First-principles data

| formula | space group | theory | valence-band separation Ev1 − Ev2 [eV] |
|---|---|---|---|
| monoclinic C12H12AgNO3S | #4 | r2SCAN+rVV10 | 0.04 |
| layered perovskite Ta2SrK2O7 | - | DFT (r2SCAN) | 0.00 |